Computed values

crystal  system  functional  remark  result
atomic N adsorbed on amorphous SiO2 with 4.1 OH per nm²  coverage 0.69 per nm²  ωB97M-V//r²SCAN+rVV10  the same calculation in r2SCAN+rVV10 missed its lab check; one small patch, and a learned potential made the glass; the surface is metastable, as it has a lower form; a bond of the surface opens  binding energy to the surface (negative if bound) -1.04 eV; E_ads (vs. ½ N2) 3.97 eV
HNMe2 adsorbed on Ru(0001), with a quarter layer of O in hcp hollows (2×2)  coverage 0.99 per nm², intact  rev-vdW-DF2  not checked against measurements  binding energy to the surface (negative if bound) -1.49 eV
NMe3 adsorbed on hydroxylated monoclinic HfO2(-111), with 2.3 terminal OH and 2.3 bridging OH per nm²  coverage 0.76 per nm², intact  HSE06-D3//r²SCAN+rVV10  not checked against measurements  binding energy to the surface (negative if bound) -1.43 eV
Ta(OMe)5 adsorbed on hydroxylated α-Al2O3(0001), with 15.3 bridging OH per nm²  coverage 0.73 per nm², intact  rev-vdW-DF2//r²SCAN+rVV10  not checked against measurements; counts from the monomer, though the vapour can be largely dimers  binding energy to the surface (negative if bound) -1.61 eV
SiCl4 adsorbed on H-terminated Si(111), with one H on each top Si atom  coverage 0.87 per nm², intact  r²SCAN+rVV10  not checked against measurements  binding energy to the surface (negative if bound) -0.26 eV
ZnEt2 adsorbed on Mo(110), with half a layer of O in threefold hollows (2×1)  coverage 0.89 per nm², intact  r²SCAN+rVV10  not checked against measurements; at best metastable, as a reacted form is lower in r2SCAN+rVV10  binding energy to the surface (negative if bound) -1.31 eV
CF2 on the bare In2O3(111) surface, bixbyite structure  coverage 0.56 per nm², intact  RPBE-D3//r²SCAN+rVV10  not checked against measurements; electrons probably enter the slab's conduction band, so it's sensitive to the cell and method; a lower structure may have been missed; a bond of the surface opens  binding energy to the surface (negative if bound) -2.74 eV
Al/Ir-terminated IrAl(110) with adsorbed NH3  -  rev-vdW-DF2  this method missed its lab check  ΔE_ads (negative for stable adsorption) -0.94 eV
SiO adsorbate on Rh(111)  -  optB88-vdW//rev-vdW-DF2  the same calculation in rev-vdW-DF2 missed its lab check  ΔE_ads (negative for stable adsorption) -2.81 eV; formation energy w.r.t. H2O(g) + SiH4(g) + H2(g) -1.59 eV
atomic hydrogen adsorbed on the clean (111) facet of Au  coverage 0.86 per nm²  RPBE  the same calculation in r2SCAN+rVV10 missed its lab check; the real surface's reconstruction is left out  binding energy to the surface (negative if bound) -2.03 eV; E_ads (vs. ½ H2) 0.26 eV
adsorbed Al(N(CH3)2)Cl2 on the Al-terminated (110) facet of Al3Ta  -  r²SCAN+rVV10//rev-vdW-DF2  the same calculation in rev-vdW-DF2 missed its lab check  ΔE_ads (negative for stable adsorption) -2.91 eV; formation energy relative to Al(s), CH4(g), NH3(g), HCl(g) and H2(g) -3.28 eV
XeF2 adsorbed on fluorinated rutile TiO2(110), with 5.2 terminal F and 5.2 bridging F per nm²  coverage 0.87 per nm², intact  ωB97M-V//r²SCAN+rVV10  not checked against measurements; depends on the slab's thickness; the surface is metastable, as it has a lower form  binding energy to the surface (negative if bound) -0.32 eV
Ti(NMe2)4 adsorbed on β-Si3N4(0001) with 6.0 NH2 and 6.0 NH per nm²  coverage 0.67 per nm², intact  RPBE-D3//r²SCAN+rVV10  not checked against measurements  binding energy to the surface (negative if bound) -0.91 eV
ZrCp(NMe2)3 adsorbed on fluorinated wurtzite ZnO(10-10), with 11.9 F per nm²  coverage 0.50 per nm², intact  RPBE-D3//r²SCAN+rVV10  not checked against measurements; the surface is metastable, as it has a lower form; a bond of the surface opens  binding energy to the surface (negative if bound) -2.23 eV
atomic F adsorbed on bare GaAs(110)  coverage 0.74 per nm²  RPBE-D3//r²SCAN+rVV10  the same calculation in r2SCAN+rVV10 missed its lab check  binding energy to the surface (negative if bound) -3.60 eV; E_ads (vs. ½ F2) -2.62 eV